Computed values

monoclinic silicon(IV) bromide (P2$_{1}$/c, #14) / r2SCAN+rVV10 / average Si Bader charge 2.69 e / average Br Bader charge -0.67 e
monoclinic Nb$_{2}$Co$_{4}$Zn$_{3}$ (C2/m, #12) / r2SCAN meta-GGA / principal EFG component V$_{zz}$ at the Nb site 2.25 ×10²¹ V/m² / η of the EFG at Nb 0.43 / Nb quadrupolar coupling magnitude 17.4 MHz / frequency of the uppermost Nb NQR line 2.85 MHz
Ti5VZn2 (I4/mmm) / r2SCAN meta-GGA / CIE L* 77 / CIELAB a* -1 / color parameter b* 3 / chroma C* 3
rhombohedral Y$_{2}$Zn$_{2}$Te (R$\bar{3}$m, #166) / r2SCAN meta-GGA / occupation n_5p per Te atom 4.6 / centre of gravity of the occupied Te 5p states with respect to the Fermi energy -3.82 eV
Pt3Cu2 (P-3m1) / r2SCAN meta-GGA / occupation n_5d per Pt atom 9.0 / centre of gravity of the occupied Pt 5d states with respect to the Fermi energy -3.33 eV / occupation n_3d per Cu atom 9.8 / centre of gravity of the occupied Cu 3d states with respect to the Fermi energy -2.25 eV
orthorhombic CaYAuSe$_{3}$ (Cmcm, #63) / r2SCAN meta-GGA / mean atoms-in-molecules (AIM) basin volume for Ca 14.5 Å3 / mean atoms-in-molecules (AIM) basin volume for Y 15.0 Å3 / mean atoms-in-molecules (AIM) basin volume for Au 23.5 Å3 / mean atoms-in-molecules (AIM) basin volume for Se 30.9 Å3
tetragonal MnNi$_{4}$Zn$_{5}$ (P4/mmm, #123) / r2SCAN meta-GGA (remark: metallic, and in good metals electrons carry most of the heat) / ratio of bulk to shear moduli (K/G) 2.41 / longitudinal elastic wave velocity (v$_{l}$) 5.05 km/s / transverse sound velocity 2.61 km/s / v$_{m}$ 2.92 km/s / Debye temperature (Θ$_{D}$) 379 K / lower limit of lattice thermal conductivity 1.1 W/m-K
orthorhombic CaCd$_{4}$ (Immm, #71) / r2SCAN meta-GGA / maximum ρλ over the transport axes 20.1 ×10⁻¹⁶ Ω m²